First-principles data

formula; case; functional; remark; polar soft-mode frequency ω_SM along a [1/cm]; soft-mode frequency along the b axis [1/cm]; frequency of the soft mode polarized along c [1/cm]; relative weight of the soft mode in the phonon part of the permittivity (E ∥ a); soft-mode fraction of the ionic dielectric constant along b; proportion of the ionic dielectric response along c arising from the soft phonon
perovskite CaTiO3 supercell of 8 formula units with 1 Ti replaced by Sc and another 1 by Ta; lowest arrangement found, stress-free, space group P1, pseudocubic axes a ≤ b ≤ c; r2SCAN+rVV10; "this method missed its lab check; the cell is polar, so this may be a frozen ferroelectric's response"; 85; 77; 85; 0.31; 0.32; 0.28
rutile-structured TiO2; (001) film strained 25% of the way to the lattice of SnO2, space group P42/mnm, the ideal rutile cell's axes a ≤ b; DFT (LDA); "the same calculation in r2SCAN+rVV10 missed its lab check; r2SCAN+rVV10 missed a lab check of how strain shifts anatase's soft mode; undoped rutile TiO2 comes out much too soft"; 106; 106; 101; 0.99; 0.99; 1
Ruddlesden-Popper-type Sr2TiO4 with 2 K and 2 Ta substituting for Sr and Ti, respectively, per 4 formula units; lowest arrangement found, stress-free, space group Cm, the ideal Ruddlesden-Popper cell's axes a ≤ b; DFT-PBEsol; "the same calculation in r2SCAN+rVV10 missed its lab check; functionals disagree on whether it's polar; the cell is polar, so this may be a frozen ferroelectric's response; its symmetry isn't settled"; 33; 33; 113; 0.63; 0.63; 0.21
perovskite BaTiO3 supercell of 8 formula units with 2 Ti replaced by Al and 1 O removed; lowest arrangement found, stress-free, space group P4mm, pseudocubic axes a ≤ b ≤ c; DFT-PBEsol; "the same calculation in r2SCAN+rVV10 missed its lab check; the cell is polar, so this may be a frozen ferroelectric's response"; 109; 109; 165; 0.80; 0.80; 0.38
cell of 16 MgO formula units in the NaCl structure with 1 Be substituting for Mg; (001) film at -2% biaxial strain, space group Cm, pseudocubic axes a ≤ b; r2SCAN+rVV10; "this method missed its lab check; r2SCAN+rVV10 missed a lab check of how strain shifts anatase's soft mode"; 418; 418; 354; 0.14; 0.14; 0.39
Ruddlesden-Popper phase Ba3Ti2O7; stress-free, space group Fmm2, the ideal Ruddlesden-Popper cell's axes a ≤ b; DFT-PBEsol; "the same calculation in r2SCAN+rVV10 missed its lab check; functionals disagree on how polar it is; the cell is polar, so this may be a frozen ferroelectric's response"; 146; 146; 136; 0.52; 0.52; 0.10
Ruddlesden-Popper phase Sr5Ti4O13; (001) film at -2% biaxial strain, space group Ccce, the ideal Ruddlesden-Popper cell's axes a ≤ b; DFT (LDA); "the same calculation in r2SCAN+rVV10 missed its lab check; r2SCAN+rVV10 missed a lab check of how strain shifts anatase's soft mode"; 137; 137; 195; 0.18; 0.18; 0.79
rutile cell of 16 TiO2 formula units with substitution of 1 Be for Ti and 2 F for O; lowest arrangement found, stress-free, space group P1, the ideal rutile cell's axes a ≤ b; r2SCAN+rVV10; "this method missed its lab check; the rutile cell is partly reconstructed; the rutile cell can't hold a distortion that may lower it; undoped rutile TiO2 comes out much too soft"; 78; 91; 90; 0.26; 0.22; 0.12
rutile cell of 8 TiO2 formula units with substitution of 1 Al for Ti and 1 F for O; lowest arrangement found, (110) film at 0% biaxial strain, space group Cm, the ideal rutile cell's axes a ≤ b; DFT-PBEsol; "the same calculation in r2SCAN+rVV10 missed its lab check; the cell is polar, so this may be a frozen ferroelectric's response; r2SCAN+rVV10 missed a lab check of how strain shifts anatase's soft mode; undoped rutile TiO2 comes out much too soft"; 91; 91; 91; 0.12; 0.12; 0.12
perovskite BaTiO3; (001) film at +2% biaxial strain, space group Amm2, pseudocubic axes a ≤ b; DFT-PBEsol; "the same calculation in r2SCAN+rVV10 missed its lab check; the cell is polar, so this may be a frozen ferroelectric's response; r2SCAN+rVV10 missed a lab check of how strain shifts anatase's soft mode"; 151; 151; 136; 0.23; 0.24; 0.99
perovskite SrHfO3 with 2 Y for Sr and 1 Sr vacancy in 8 formula units; lowest arrangement found, stress-free, space group Pm, pseudocubic axes a ≤ b ≤ c; DFT-PBEsol; the same calculation in r2SCAN+rVV10 missed its lab check; 83; 199; 216; 0.25; 0.26; 0.12
rutile TiO2 with 4 Al for Ti and 4 Ta for Ti in 8 formula units; lowest arrangement found, stress-free, space group P-421m, the ideal rutile cell's axes a ≤ b; r2SCAN+rVV10; "this method missed its lab check; undoped rutile TiO2 comes out much too soft"; 132; 132; 359; 0.37; 0.37; 0.76